Calculated properties

1. freestanding (110)-oriented rutile SnO2 (P42/mnm) film 6 cation layers thick, 2×1, bare, 1 Ti for Sn per cell (43 Å²), dopants in the middle layers of the film: one-shot HSE06 on r2SCAN+rVV10 orbitals and geometries (remark: not checked against measurements) solution energy (taking up rutile TiO2 and giving off rutile SnO2) 0.377 eV per Ti